Calculated properties

## Rb3NpO4 (P2/c)
r²SCAN results
E_form: -2.40 eV/atom

## YZrGa₄ (Immm)
r²SCAN results
reflectivity at 450 nm: 47 %
reflectivity at 550 nm: 47 %
reflectivity at 633 nm: 50 %
reflectivity at 650 nm: 51 %

## CdRhTeO₆ (P3̄1c)
r²SCAN results
cell volume per atom: 12.4 A^3/atom

## Co₂Ni₅Pt (Immm)
r²SCAN results
cell volume per atom: 11.3 A^3/atom

## SrRu₂BP (I4mm)
r²SCAN results
modulus of elasticity in shear: 58.0 GPa
elastic modulus (E): 145 GPa
Poisson ratio: 0.25
theoretical density: 6.34 g/cm^3
bulk modulus of elasticity: 86.2 GPa
universal elastic anisotropy index: 2.0

## Hf₂MnGa₃ (P6₃/mmc)
r²SCAN results
n(Ga 4p) per atom summed over filled states: 2.4
E_F-referenced center of mass of the occupied Ga 4p partial DOS: -3.75 eV

## KLi2Au2As2 (R-3m)
r²SCAN results
n(As 4p) per atom summed over filled states: 4.2
E_F-referenced center of mass of the occupied As 4p partial DOS: -2.42 eV

## Hg₃S₂ (Fdd2)
r2SCAN+rVV10 results
energy separation ΔE to the next valence band: 0.39 eV

## Hf2CuAl3 (R-3m)
r²SCAN results
density of states at the Fermi energy: 0.58 per eV per atom

## AcGeMoO6 (P312)
HSE results
theoretical minimum vertical gap between the valence and conduction bands: 2.06 eV

## BaAg₂SiTe₃Se (Cm)
r2SCAN+rVV10 results
average Bader volume of Ag: 24.6 Å3
average Bader volume of Ba: 28.5 Å3
average Bader volume of Si: 13.3 Å3
average Bader volume of Te: 38.6 Å3
average Bader volume of Se: 33.4 Å3

## Fe₂InBr₈ (Cm)
r2SCAN+U+rVV10 results
effective hole mass along the crystallographic c axis: 4.8 m0
effective hole mass parallel to b: 25 m0